Computed values

1. RhAgCuAl5 in P3m1: M06-SX calculated energy band gap 0.0 eV